Calculated properties

Q: What does DFT-PBEsol give for monoclinic Rb2SiF2Cl4 [C2/m, #12]?
A: The calculated bandgap is 4.40 eV.

Q: What does HSEsol give for GdSnN [P4/nmm] (at 0.5 GPa)?
A: The lowest q = 0 optical phonon frequency ν_opt (minus sign if imaginary) is 24.73 cm^-1.

Task: estimate the PET-OMAD-S (machine-learned potential) result for tetragonal ordered AlAs0.5Sb0.5 [P-4m2, #115] (remark: without LO-TO splitting).
Answer: highest-frequency Γ mode without LO–TO splitting 349 cm^-1

Q: What does hybrid DFT (HSE06) give for rhombohedral LiK2BiBr6 [R-3, #148] (at the lattice parameters of LiK2BiCl6) (remark: without LO-TO splitting)?
A: The highest-frequency Γ mode without LO–TO splitting is 282 cm^-1.

Task: estimate the PET-OMat-S (machine-learned potential) result for tetragonal Ru5Ni [P4/mmm, #123].
Answer: lowest q = 0 optical phonon frequency ν_opt (minus sign if imaginary) 101.5 cm^-1

Task: estimate the DFT (LDA) result for tetragonal ordered Ga0.5Al0.5P [P-4m2, #115] (applied [100]–[001] shear of +4.5%).
Answer: strain energy 8.188 meV atom⁻¹ and shearing stress (τ) 2.929 GPa

Q: What does r2SCAN+D3(BJ) give for FrScSe2 [P63/mmc] (remark: without LO-TO splitting)?
A: The highest-frequency Γ mode without LO–TO splitting is 289 cm^-1.

Task: estimate the hybrid DFT (HSE06) result for monoclinic Na2SnZrS4 [P2/m, #10].
Answer: mean atomic volume 22.1 Å³/atom